Calculated properties

compound & symmetry & method & E$_g$^dir − E$_g$ (DD-r2SCANH) [eV] \\
\hline
CdGa$_2$Se$_2$S$_2$ & #5 & DD-r2SCANH with spin-orbit coupling & 0.00 \\
Li$_2$RaBaH$_6$ & #123 & DD-r2SCANH with spin-orbit coupling & 0.57 \\
ZnGa2O4 & R3m & DD-r2SCANH with spin-orbit coupling & 0.00 \\
TlPb$_2$Br$_4$Cl$_3$ & #12 & DD-r2SCANH with spin-orbit coupling & 0.00 \\